{"compound": "B-Nb₂O₅", "system": "As interstitial (Asᵢ), at the chemical-potential limit giving the lowest formation energy, Δμ(As) = 0 eV (elemental reference)", "method": "r2SCAN with HSE06 band edges", "remark": "a lower state may be missing; not checked against measurements", "formation energy at the VBM for charge state +3 [eV]": -6.01, "formation energy at the VBM for charge state +1 [eV]": 1.21, "formation energy at the VBM for charge state 0 [eV]": 4.86, "formation energy at the VBM for charge state -1 [eV]": 8.05}
{"compound": "IrAl", "space_group": "Pm3̄m, cubic", "system": "substitutional Mo on the Ir sublattice at an anti-phase boundary on (110), displacement vector 1/2[11̄1], after lateral displacement from the ideal structure", "method": "PBEsol on r2SCAN geometries", "remark": "not checked against measurements; the reference site may not be converged; the guest's magnetic state differs between sites", "segregation energy at the site closest to the fault plane (negative = bound) [eV]": 0.484}